crystal & space group & case & theory & result & experiment \\
\hline
NbSe & P2_1/m & NM calculation & r2SCAN+rVV10 & crystallographic density Dx 6.77 g/cm³; cohesive energy of the solid 5.62 eV per atom; density of states at the Fermi level 0.459 per eV per atom & - \\
LaTiVO6 & P-1 & NM calculation & DFT-r2SCAN & crystallographic density Dx 4.80 g/cm³; cohesive energy of the solid 6.63 eV per atom & - \\
W2OsC & R-3m & - & DFT-r2SCAN & crystallographic density Dx 18.22 g/cm³; energy above the convex hull of competing phases 263 meV/atom; cohesive energy of the solid 7.76 eV per atom; density of states at the Fermi level 0.43 per eV per atom & - \\
K12Ga5Ge7H41 & Pm & - & DFT-r2SCAN & crystallographic density Dx 2.22 g/cm³; energy above the convex hull of competing phases 1 meV/atom; cohesive energy of the solid 2.48 eV per atom & - \\
Li2Nb3O3 & Cm & - & DFT-r2SCAN & crystallographic density Dx 6.38 g/cm³; energy above the convex hull of competing phases 52 meV/atom; cohesive energy of the solid 5.81 eV per atom; density of states at the Fermi level 0.25 per eV per atom & - \\
ScMn2GaGe & I4mm & - & DFT-r2SCAN & crystallographic density Dx 5.84 g/cm³; energy above the convex hull of competing phases 88 meV/atom; cohesive energy of the solid 3.86 eV per atom; density of states at the Fermi level 0.55 per eV per atom & - \\
InSbO3 & Pna2_1 & - & r2SCAN+rVV10 & crystallographic density Dx 6.56 g/cm³; energy above the convex hull of competing phases 46 meV/atom; cohesive energy of the solid 4.43 eV per atom & - \\
KAlBi & P2_1/m & - & DFT-r2SCAN & crystallographic density Dx 4.34 g/cm³; energy above the convex hull of competing phases 37 meV/atom; cohesive energy of the solid 2.57 eV per atom & - \\
V3(PO4)2 & Cmce & - & r2SCAN+U & crystallographic density Dx 4.25 g/cm³; energy above the convex hull of competing phases 19 meV/atom & - \\
ZrB8 & Cm & - & DFT-r2SCAN & crystallographic density Dx 3.96 g/cm³; density of states at the Fermi level 0.11 per eV per atom & - \\
LiAl2H7 & C2/c & - & DFT-r2SCAN & crystallographic density Dx 1.35 g/cm³; energy above the convex hull of competing phases 7 meV/atom; cohesive energy of the solid 2.67 eV per atom & - \\
CuMoO3 & P1 & - & DFT-r2SCAN & crystallographic density Dx 5.09 g/cm³; energy above the convex hull of competing phases 46 meV/atom; cohesive energy of the solid 5.23 eV per atom; density of states at the Fermi level 0.12 per eV per atom & - \\
MnCo3Ga12 & Amm2 & - & DFT-r2SCAN & crystallographic density Dx 7.11 g/cm³; energy above the convex hull of competing phases 12 meV/atom; cohesive energy of the solid 3.39 eV per atom; density of states at the Fermi level 0.13 per eV per atom & - \\
GeTe & Cmcm & - & r2SCAN+rVV10 & crystallographic density Dx 5.39 g/cm³; energy above the convex hull of competing phases 57 meV/atom; cohesive energy of the solid 3.29 eV per atom; density of states at the Fermi level 0.18 per eV per atom & GeTe (R3m): density 6.14 g/cm³, cohesive energy 589 kJ/mol, or 3.05 eV per atom (heats of formation) \\
W3Mn3C & Fd-3m & - & DFT-r2SCAN & crystallographic density Dx 13.54 g/cm³; energy above the convex hull of competing phases 68 meV/atom; cohesive energy of the solid 5.87 eV per atom; density of states at the Fermi level 0.41 per eV per atom & - \\
LaBiO2 & P-1 & - & r2SCAN+rVV10 & crystallographic density Dx 7.77 g/cm³; energy above the convex hull of competing phases 45 meV/atom; cohesive energy of the solid 5.71 eV per atom; density of states at the Fermi level 0.04 per eV per atom & - \\
NiGaCrO4 & Imma & - & r2SCAN+U & crystallographic density Dx 5.74 g/cm³; energy above the convex hull of competing phases 5 meV/atom & - \\
ScSbS3 & C2/m & - & r2SCAN+rVV10 & crystallographic density Dx 3.69 g/cm³; energy above the convex hull of competing phases 36 meV/atom; cohesive energy of the solid 4.48 eV per atom & - \\
Cu7Co17O32 & P-4m2 & - & r2SCAN+U & crystallographic density Dx 6.28 g/cm³; energy above the convex hull of competing phases 5 meV/atom & - \\
Rb13Fe17O32 & R3 & - & r2SCAN+U & crystallographic density Dx 4.00 g/cm³; energy above the convex hull of competing phases 47 meV/atom; density of states at the Fermi level 0.20 per eV per atom & - \\
Cs2BiCu3F11 & Cm & - & r2SCAN+U & crystallographic density Dx 4.97 g/cm³; energy above the convex hull of competing phases 35 meV/atom & - \\
Al6B & Cmcm & - & DFT-r2SCAN & crystallographic density Dx 2.80 g/cm³; energy above the convex hull of competing phases 59 meV/atom; cohesive energy of the solid 3.92 eV per atom; density of states at the Fermi level 0.33 per eV per atom & - \\
SrZrNSF & Pmmn & - & DFT-r2SCAN & crystallographic density Dx 4.58 g/cm³; energy above the convex hull of competing phases 15 meV/atom; cohesive energy of the solid 5.96 eV per atom & - \\
Mn2Co4Ga & Amm2 & - & DFT-r2SCAN & crystallographic density Dx 8.45 g/cm³; energy above the convex hull of competing phases 13 meV/atom; cohesive energy of the solid 4.21 eV per atom; density of states at the Fermi level 0.56 per eV per atom & - \\
PbMnGeO4 & Pnma & - & r2SCAN+U+rVV10 & crystallographic density Dx 6.43 g/cm³; energy above the convex hull of competing phases 33 meV/atom & - \\
BeCN2 & R-3m & - & DFT-r2SCAN & crystallographic density Dx 2.51 g/cm³; energy above the convex hull of competing phases 324 meV/atom; cohesive energy of the solid 5.52 eV per atom & - \\
CaAgCuCl4 & P2_1/c & - & DFT-r2SCAN & crystallographic density Dx 3.43 g/cm³; energy above the convex hull of competing phases 46 meV/atom; cohesive energy of the solid 3.49 eV per atom & - \\
Zn3In2N4 & P4_2/nmc & - & DFT-r2SCAN & crystallographic density Dx 6.62 g/cm³; energy above the convex hull of competing phases 9 meV/atom; cohesive energy of the solid 3.20 eV per atom; density of states at the Fermi level 0.00 per eV per atom & - \\
Ba2Al2Se5 & Pbca & - & DFT-r2SCAN & crystallographic density Dx 4.27 g/cm³; energy above the convex hull of competing phases 48 meV/atom; cohesive energy of the solid 4.33 eV per atom & - \\
Mg3Nb15Sn2 & P-4m2 & - & DFT-r2SCAN & crystallographic density Dx 7.66 g/cm³; energy above the convex hull of competing phases 156 meV/atom; cohesive energy of the solid 5.34 eV per atom; density of states at the Fermi level 1.22 per eV per atom & - \\
MoS4 & P1 & - & r2SCAN+rVV10 & crystallographic density Dx 3.19 g/cm³; energy above the convex hull of competing phases 26 meV/atom; cohesive energy of the solid 4.23 eV per atom & - \\
FeCoRhSbAs4 & P63mc & - & r2SCAN+rVV10 & crystallographic density Dx 7.29 g/cm³; energy above the convex hull of competing phases 334 meV/atom; cohesive energy of the solid 3.88 eV per atom; density of states at the Fermi level 0.46 per eV per atom & - \\